DFT results

We ran r²SCAN+rVV10 on InSb₃O₆(PO₄)₂ (#166) and found that its B_0 is 142 GPa.
When LiSc2Ti2N5 (C2) (ion: Cu, by: interstitial, directions: 1) is calculated with HSE06 (on a learned potential's structures, which DFT didn't relax again where its forces were small, with any size correction from that potential's own relaxations, and in HSE06's lattice), the E_m (Cu_i, lowest-barrier path, HSE06) is 2.98 eV.
We ran r²SCAN on a (010)-oriented surface of vaterite lutetium orthoborate (#15) and found that its ionization energy is 6.41 eV.
We ran r²SCAN on the dilute limit of Cu doping in PaB₂ (#191) and found that its enthalpy of solution of Cu is 1.67 eV, its enthalpy of dissolution per Cu atom at saturation is 1.76 eV, its misfit volume of Cu is 9.1 Å3 and its solution enthalpy difference (at saturation minus from the element) is 0.08 eV.
When a (114)-oriented surface of LaAcCoAlO₆ (#131) (non-spin-polarized) is calculated with r²SCAN, the E_surf is 2.09 J m⁻².
We ran r²SCAN+rVV10 on CsSc₃Zr₄N₈ (#10) and found that its D_calc is 5.95 g/cm^3, its E_compound − E_competing phases is 14 meV/atom, its cohesive energy is 6.66 eV per atom and its total density of states (TDOS) at E_F is 0.14 per eV per atom.
We ran r²SCAN on Si39BC39As (P1) and found that its ε_elec from r2SCAN is 6.81.
We ran r²SCAN on ZrAsN (Cmcm) and found that its average volume per atom is 18.8 Å³ per atom.
We ran r²SCAN on Hf17TiO19N11 (Cm) (remark: the magnetic order is undecided) and found that its maximum local moment m_max is 0.66 μ_B, its saturation magnetisation μ_0M_s is 0.02 T and its energy advantage of parallel spin alignment over the best alternative arrangement is 0.0 meV per magnetic atom.
We ran GGA-PBEsol on a (100)-oriented surface of Os₂GeSi₂ (#60) (remark: may be polar) and found that its E_surf is 2.29 J m⁻².
When the (11-2) surface of Zr4W3Mo3Re2 (C2/m) is calculated with r²SCAN, the E_surf is 3.08 J m⁻².
We ran r²SCAN on W₃ReC₄ (#187) and found that its net spin moment is 0.00 μ_B/atom.
When AgZnGaS3 (Cm) is calculated with r²SCAN+rVV10, the average volume per atom is 20.6 Å³ per atom.
We ran r²SCAN on a (110)-oriented surface of TlBaSnTaO₆ (#216) and found that its E_surf is 1.14 J m⁻².
We ran GGA-PBEsol on ScTi₂O₄ (#65) and found that its ΔH_f is -2.96 eV per atom.
We ran r²SCAN on AgTa₄S₈ (#194) and found that its D_calc is 6.96 g/cm^3, its E_compound − E_competing phases is -11 meV/atom, its cohesive energy is 5.61 eV per atom and its total density of states (TDOS) at E_F is 0.40 per eV per atom.